formula	symmetry	theory	mean electron effective mass [m_e]
orthorhombic Tl2Au4S3	Pmmn	r²SCAN	0.39